Calculations on ordered SnTa$_{0.5}$Nb$_{0.5}$Se$_2$ (#187) with r2SCAN meta-GGA yield an average QTAIM charge of Sn of 0.35 e, an average QTAIM charge of Ta of 1.50 e, an average QTAIM charge of Nb of 1.38 e and an average QTAIM charge of Se of -0.90 e.